gas-phase reaction ZnF(OH) → Zn(OH) + F by CCSD(T)//PBE0-D3(BJ) -> bond-breaking enthalpy at 298 K 518.6 kJ mol⁻¹
gas-phase reaction SeI2 → SeI + I by ωB97M(2)//PBE0-D3(BJ) (remark: spin-orbit coupling is treated only roughly) -> bond-breaking enthalpy at 298 K 147.0 kJ mol⁻¹
gas-phase reaction MoCp(CO)2(NO) → MoCp(CO)2 + NO by ωB97M(2)//PBE0-D3(BJ) (remark: not checked against measurements; a ground state's spin is unsure) -> bond-breaking enthalpy at 298 K 359.4 kJ mol⁻¹
gas-phase reaction IrCl(cod) → Ir(cod) + Cl, cod: 1,5-cyclooctadiene by r²SCAN-D4//PBE0-D3(BJ) (remark: not checked against measurements) -> bond-breaking enthalpy at 298 K 458.4 kJ mol⁻¹